Computed values

alpha-quartz SiO2 (P3221), interstitial Pt, charge 0; r2SCAN (remark: such values missed their lab check); initial-state O 1s binding-energy shift from the perfect crystal (one atom 2.0 Å from the defect's centre) 0.75 eV; initial-state O 1s binding-energy shift from the perfect crystal (one atom 2.1 Å from the defect's centre) 1.61 eV; initial-state O 1s binding-energy shift from the perfect crystal (one atom 2.9 Å from the defect's centre, the lower in value of 2 sorts there) -0.58 eV; initial-state O 1s binding-energy shift from the perfect crystal (one atom 2.9 Å from the defect's centre, the higher in value of 2 sorts there) 0.05 eV; initial-state O 1s binding-energy shift from the perfect crystal (one atom 3.0 Å from the defect's centre, the lower in value of 2 sorts there) 0.18 eV; initial-state O 1s binding-energy shift from the perfect crystal (one atom 3.0 Å from the defect's centre, the higher in value of 2 sorts there) 0.31 eV